compound	case	theory	remark	axial ⁹¹Zr hyperfine coupling b (A∥ = a + 2b) [MHz]
m-zirconia	N_O–Ta_Zr pair, charge -1, spin 1/2, on the O site with 4 Zr at a mean 2.21 Å, about C1 symmetry, nucleus: Zr with 6 O at 2.07 to 2.32 Å and 1 N at 2.19 Å, 3.26 Å from the atom with the most spin	DD-PBE0 on HSE06 geometries	hardly checked against measurements for such a metal; the isotropic part lacks core polarization	2.25